DFT results

1. in-plane migration of the substitutional P plus Rh-site vacancy pair along the Σ3 (112)[1-10] symmetric tilt boundary of RhAl with the CsCl structure: r²SCAN (remark: not checked against measurements) ΔE$_{seg}$ (reference: same defect in bulk RhAl, negative = segregation favored) -1.85 eV